First-principles data

According to EAM (force field), FeCoPtNi (Pmm2, orthorhombic) has a bulk modulus of 182 GPa. According to MACE-MPA-0 (machine-learned potential), Ca4HfZr3S12 (Pm, monoclinic) has a bulk modulus of 52 GPa.